Calculated properties

HSE06 on r2SCAN geometries gives an O atom (bonded to 1 In, 1 Ga and 2 Zn; to 1 In, 1 Ga and 1 Zn without the defect; 2.94 Å from the defect) at an O vacancy holding one H (charge -1; as H on metal; the missing O was bonded to 2 In and 2 Ga; nearest metals In at 1.5 Å, Zn at 1.7 Å, In at 2.3 Å, Ga at 2.8 Å and Ga at 3.7 Å) in non-crystalline In–Ga–Zn oxide with [In]:[Ga]:[Zn] = 4:2:3 (remark: such values missed their lab check; a learned potential made the glass; metals trap two of the electrons, and in HSE06 such forms are almost never as stable as charge +1) a quadrupole coupling C_Q of ¹⁷O of 3.49 MHz.
DFT (r2SCAN) predicts that an O atom (bonded to 2 In and 2 Zn; 2.75 Å from the defect) at interstitial H (charge +1; as a hydroxyl; nearest metals Zn at 2.5 Å, Zn at 2.5 Å, In at 2.6 Å, In at 2.8 Å and In at 3.1 Å) in am-InGaZnO₄ (remark: such values missed their lab check; a learned potential made the glass; includes a lasting rearrangement of the glass) has a quadrupole coupling C_Q of ¹⁷O of -2.43 MHz and a field-gradient asymmetry η of 0.36.
LAK on r2SCAN geometries predicts that an O atom (bonded to 1 Ga and 3 Zn at 1.87 to 2.09 Å) in non-crystalline In–Ga–Zn oxide with [In]:[Ga]:[Zn] = 1:1:2 (pristine structure from quench run 5) (remark: such values missed their lab check; a learned potential made the glass) has a quadrupole coupling C_Q of ¹⁷O of 2.40 MHz.
DFT (r2SCAN) predicts that an O atom (bonded to 2 In and 1 Zn at 1.93 to 2.07 Å) in amorphous In-Ga-Zn oxide (In:Ga:Zn = 2:1:1) (defect-free, quenched sample 7) (remark: such values missed their lab check; a learned potential made the glass) has a quadrupole coupling C_Q of ¹⁷O of 4.45 MHz and a field-gradient asymmetry η of 0.70.
HSE06 on r2SCAN geometries predicts that an O atom (bonded to 2 In and 1 Zn; 2.67 Å from the defect) at interstitial H (charge -1; as a hydroxyl; nearest metals In at 2.5 Å, Zn at 2.7 Å, In at 2.8 Å, In at 2.8 Å and In at 3.1 Å) in amorphous In-Ga-Zn oxide (In:Ga:Zn = 2:1:3) (remark: such values missed their lab check; a learned potential made the glass; it may ionize in a larger cell; metals trap two of the electrons, and in HSE06 such forms are almost never as stable as charge +1; includes a lasting rearrangement of the glass) has a quadrupole coupling C_Q of ¹⁷O of 5.58 MHz.
LAK on r2SCAN geometries gives an O atom (bonded to 2 Ga and 1 Zn; 3.51 Å from the defect) at an O vacancy holding one H (charge +1; as H on metal; the missing O was bonded to 1 In, 1 Ga and 1 Zn; nearest metals Zn at 1.8 Å, In at 2.2 Å, Ga at 2.7 Å, Zn at 3.3 Å and Zn at 3.7 Å) in non-crystalline In–Ga–Zn oxide with [In]:[Ga]:[Zn] = 1:3:2 (remark: such values missed their lab check; a learned potential made the glass) a quadrupole coupling C_Q of ¹⁷O of 4.91 MHz.
HSE06 on r2SCAN geometries gives an O atom (bonded to 1 In, 1 Ga and 2 Zn; 2.72 Å from the defect) at interstitial H (charge -1; as H on metal; nearest metals Zn at 1.6 Å, Zn at 2.0 Å, Zn at 2.5 Å, Zn at 2.7 Å and Zn at 3.1 Å) in non-crystalline In–Ga–Zn oxide with [In]:[Ga]:[Zn] = 1:1:4 (remark: such values missed their lab check; a learned potential made the glass; usually not the lowest form at this charge) a quadrupole coupling C_Q of ¹⁷O of -3.11 MHz.
LAK on r2SCAN geometries gives an O atom (bonded to 1 In and 3 Zn; 2.82 Å from the defect) at interstitial H (charge -1; as H on metal; nearest metals Zn at 1.7 Å, Zn at 1.8 Å, In at 2.2 Å, Zn at 3.3 Å and Zn at 3.3 Å) in amorphous oxide of In and Zn in the atomic ratio 1:1 (remark: such values missed their lab check; a learned potential made the glass; usually not the lowest form at this charge; includes a lasting rearrangement of the glass) a quadrupole coupling C_Q of ¹⁷O of 1.72 MHz.